Computed values

## Ca-Be compound CaBe13 (space group Fm-3c), (100)-oriented surface, top layer a half-occupied layer of Ca, then 2 Be
DFT-r2SCAN results
specific surface energy: 1.98 J m-2

## type-II clathrate Ge (100) surface (space group Fd-3m), top layer 2 Ge, then 4 Ge
DFT-r2SCAN results
specific surface energy: 0.97 J m-2
expt.: Ge (phase not stated): surface energy 0.76 J/m² (single crystal, (111) face, 1209 K)

## Mn-Ga-Al compound MnGaAl (space group P42/mmc), (001)-oriented surface, top layer a half-occupied layer of Mn, then GaAl
DFT-r2SCAN results
specific surface energy: 1.74 J m-2

## tungsten manganese boride (WMnB) (space group Pnma), (001)-oriented surface, top layer Mn, then B
DFT-r2SCAN results
specific surface energy: 3.02 J m-2